Simulation summary

orthorhombic ZnAlON (space group Pmc2_1) / r2SCAN / elastic constant C11: 298 GPa / elastic constant C12: 126 GPa / elastic constant C13: 98.5 GPa / elastic constant C22: 264 GPa / elastic constant C23: 83.9 GPa / elastic constant C33: 286 GPa
La2IrS5 (space group Pbam) / r2SCAN / elastic constant C11: 93.7 GPa / elastic constant C12: 56.9 GPa / elastic constant C13: 59.4 GPa / elastic constant C22: 142 GPa / elastic constant C23: 52.2 GPa / elastic constant C33: 200 GPa
Y4Cu3Al (space group Pmm2) / r2SCAN / elastic constant C44: 29.9 GPa / elastic constant C55: 3.4 GPa / elastic constant C66: 42.1 GPa
Ta2Co3Ru3 (space group Pmmm) / r2SCAN / elastic constant C11: 348 GPa / elastic constant C12: 156 GPa / elastic constant C13: 183 GPa / elastic constant C22: 315 GPa / elastic constant C23: 193 GPa / elastic constant C33: 336 GPa
monoclinic Nb4WRh (space group P2/m) / r2SCAN / elastic constant C11: 317 GPa / elastic constant C12: 158 GPa / elastic constant C13: 170 GPa / elastic constant C22: 307 GPa / elastic constant C23: 176 GPa / elastic constant C33: 309 GPa
monoclinic C17H16N4 (space group Pc) / r²SCAN+rVV10 / elastic constant C46: 1.5 GPa
triclinic Pr6CoBr10 (space group P-1) / r²SCAN+rVV10 / elastic constant C24: -3.1 GPa / elastic constant C25: -1.3 GPa / elastic constant C26: -8.6 GPa / elastic constant C34: -5.2 GPa / elastic constant C35: -6.2 GPa / elastic constant C36: 5.2 GPa
rhombohedral MgMn5O7F (space group R3m) / r²SCAN+U / elastic constant C11: 225 GPa / elastic constant C12: 118 GPa / elastic constant C13: 96.0 GPa / elastic constant C33: 231 GPa / elastic constant C44: 45.8 GPa / elastic constant C14: 16.7 GPa
monoclinic Na2P2S6 (space group P2_1/m) / r2SCAN / elastic constant C46: 0.5 GPa
monoclinic Y4FeZn (space group C2/c) / r2SCAN / elastic constant C11: 76.5 GPa / elastic constant C12: 30.1 GPa / elastic constant C13: 36.8 GPa / elastic constant C22: 79.0 GPa / elastic constant C23: 33.8 GPa / elastic constant C33: 64.0 GPa
orthorhombic La2Mg4PdCu (space group Amm2) / r2SCAN / elastic constant C11: 73.2 GPa / elastic constant C12: 46.8 GPa / elastic constant C13: 29.0 GPa / elastic constant C22: 73.1 GPa / elastic constant C23: 41.6 GPa / elastic constant C33: 92.7 GPa
orthorhombic NbNiPt2 (space group Pmmn) / r2SCAN / elastic constant C44: 91.8 GPa / elastic constant C55: 79.3 GPa / elastic constant C66: 66.2 GPa
monoclinic Ga4NbO8 (space group C2/m) / r2SCAN / elastic constant C44: 60.3 GPa / elastic constant C55: 65.8 GPa / elastic constant C66: 97.4 GPa / elastic constant C15: -29.0 GPa / elastic constant C25: -30.0 GPa / elastic constant C35: -20.1 GPa
monoclinic AgSbO3 (silver antimonate) (space group C2/m) / r2SCAN / elastic constant C11: 229 GPa / elastic constant C12: 104 GPa / elastic constant C13: 50.9 GPa / elastic constant C22: 197 GPa / elastic constant C23: 62.9 GPa / elastic constant C33: 122 GPa
monoclinic Sr4LaTi5O15 (space group C2/m) / r²SCAN+U / elastic constant C44: 117 GPa / elastic constant C55: 114 GPa / elastic constant C66: 113 GPa / elastic constant C15: -2.8 GPa / elastic constant C25: 0.0 GPa / elastic constant C35: 0.4 GPa
monoclinic Sc2NiGe2 (space group C2/m) / r2SCAN / elastic constant C44: 66.8 GPa / elastic constant C55: 70.7 GPa / elastic constant C66: 66.2 GPa / elastic constant C15: 6.6 GPa / elastic constant C25: 6.9 GPa / elastic constant C35: 1.7 GPa
BaAuSn (space group Imm2) / r2SCAN / elastic constant C11: 101 GPa / elastic constant C12: 29.9 GPa / elastic constant C13: 33.5 GPa / elastic constant C22: 60.2 GPa / elastic constant C23: 33.6 GPa / elastic constant C33: 77.3 GPa
Ca3MgP (space group P21/m) / r²SCAN+rVV10 / elastic constant C11: 69.9 GPa / elastic constant C12: 18.9 GPa / elastic constant C13: 18.2 GPa / elastic constant C22: 49.9 GPa / elastic constant C23: 22.7 GPa / elastic constant C33: 52.5 GPa
triclinic C18H38Cl4CrO4Zn2 (space group P-1) / r²SCAN+rVV10 / elastic constant C24: -1.5 GPa / elastic constant C25: -1.8 GPa / elastic constant C26: 2.5 GPa / elastic constant C34: -3.1 GPa / elastic constant C35: 2.2 GPa / elastic constant C36: -1.5 GPa
tetragonal Ag2CdO4 (space group I4_1/amd) / r2SCAN / elastic constant C11: 149 GPa / elastic constant C12: 38.7 GPa / elastic constant C13: 40.5 GPa / elastic constant C33: 76.0 GPa / elastic constant C44: 12.4 GPa / elastic constant C66: 0.3 GPa
Fe3Co (space group Cmcm) / r2SCAN / elastic constant C11: 285 GPa / elastic constant C12: 154 GPa / elastic constant C13: 150 GPa / elastic constant C22: 362 GPa / elastic constant C23: 92.4 GPa / elastic constant C33: 358 GPa
ScMnGa5 (space group P4/mmm) / r2SCAN / elastic constant C11: 153 GPa / elastic constant C12: 16.1 GPa / elastic constant C13: 66.2 GPa / elastic constant C33: 135 GPa / elastic constant C44: 55.3 GPa / elastic constant C66: 38.3 GPa
BiFeOTe2 (space group P1) / r2SCAN / elastic constant C11: 56.6 GPa / elastic constant C12: 18.0 GPa / elastic constant C13: 23.3 GPa / elastic constant C22: 91.0 GPa / elastic constant C23: 20.2 GPa / elastic constant C33: 37.8 GPa
monoclinic CuSeO3 (copper selenite) (space group P2_1/c) / r2SCAN / elastic constant C46: 0.0 GPa